Computed values

Compound & System & Functional & Remark & Result \\
\hline
am-Ga$_{2}$O$_{3}$ & Ga atom (bonded to 4 O; 3.15 Å from the defect) at interstitial H (charge -1; as a hydroxyl; nearest metals Ga at 2.4 Å, Ga at 2.6 Å, Ga at 2.8 Å, Ga at 2.8 Å and Ga at 2.9 Å) & r²SCAN & such values missed their lab check; a learned potential made the glass; metals trap two of the electrons & quadrupole interaction constant C_Q of the ⁷¹Ga nucleus 28.6 MHz; EFG asymmetry parameter η 0.27 \\
Ga-Zn-O in the amorphous phase (Ga:Zn at. ratio 5:1) & Ga atom (bonded to 4 O at 1.84 to 1.87 Å), defect-free, melt-quenched sample 8 & r²SCAN & such values missed their lab check; a learned potential made the glass & quadrupole interaction constant C_Q of the ⁷¹Ga nucleus 16.2 MHz; EFG asymmetry parameter η 0.35 \\
amorphous In-Ga-Zn oxide (In:Ga:Zn = 1:4:1) & Ga atom (bonded to 4 O; 3.16 Å from the defect) at interstitial H (charge +1; as a hydroxyl; nearest metals Ga at 2.5 Å, Ga at 2.6 Å, Ga at 2.6 Å, Ga at 3.1 Å and Ga at 3.2 Å) & r²SCAN & such values missed their lab check; a learned potential made the glass & quadrupole interaction constant C_Q of the ⁷¹Ga nucleus 18.1 MHz; EFG asymmetry parameter η 0.45 \\
In-Ga-O in the amorphous phase (In:Ga at. ratio 1:5) & Ga atom (bonded to 4 O; to 5 O without the defect; 3.94 Å from the defect) at an O vacancy (charge 0; the missing O was bonded to 1 In and 2 Ga; nearest metals In at 1.4 Å, Ga at 1.5 Å, Ga at 2.5 Å, In at 3.4 Å and Ga at 3.6 Å) & LAK on r²SCAN geometries & such values missed their lab check; a learned potential made the glass & quadrupole interaction constant C_Q of the ⁷¹Ga nucleus -12.8 MHz \\
Ga-Zn-O in the amorphous phase (Ga:Zn at. ratio 2:1) & Ga atom (with a share of the trapped electrons; neighbours O at 1.87, 1.90 and 1.96 Å; nearest metal Zn at 2.71 Å; 2.79 Å from the defect) at interstitial H (charge -1; as a hydroxyl; nearest metals Zn at 2.3 Å, Ga at 2.4 Å, Ga at 2.5 Å, Ga at 2.7 Å and Ga at 2.8 Å) & HSE06 on r²SCAN geometries & such values missed their lab check; a learned potential made the glass; metals trap two of the electrons; includes a lasting rearrangement of the glass; the sign means little, as η is near 1 & quadrupole interaction constant C_Q of the ⁷¹Ga nucleus 16.2 MHz; EFG asymmetry parameter η 0.88 \\
In-Ga-O in the amorphous phase (In:Ga at. ratio 1:2) & Ga atom (bonded to 5 O; 3.61 Å from the defect) at an O vacancy holding two H (charge 0; as two H on metals; the missing O was bonded to 2 In and 1 Ga; nearest metals Ga at 1.9 Å, Ga at 2.7 Å, In at 2.9 Å, Ga at 3.2 Å and In at 3.3 Å) & r²SCAN & such values missed their lab check; a learned potential made the glass & quadrupole interaction constant C_Q of the ⁷¹Ga nucleus 23.1 MHz; EFG asymmetry parameter η 0.59 \\